First-principles data

Formula, System, Method, Instantaneous restoring force experienced by O at time 55.8 fs [eV/Å], Instantaneous restoring force experienced by O at time 67.3 fs [eV/Å]
pristine (100) facet of MgO, "recoil ejection of O from the surface, kick 50° from the outward normal at a random open azimuth to the O atom, which has 5 O-Mg bonds to the surface and is outermost, 1.41 nm² cell at 0 K, one trajectory after a recoil of 13.41 eV", r²SCAN molecular dynamics, 0.77, 0.36